Q: What does r2SCAN+rVV10 give for the Y$_2$Mg$_2$Os(001) surface (space group #139)?
A: The γ$_{surf}$ is 0.89 J m⁻².

Q: What does r2SCAN+rVV10 give for the AuSiP(10$\bar{1}$1) surface (space group #160) (remark: may be polar)?
A: The γ$_{surf}$ is 1.29 J m⁻².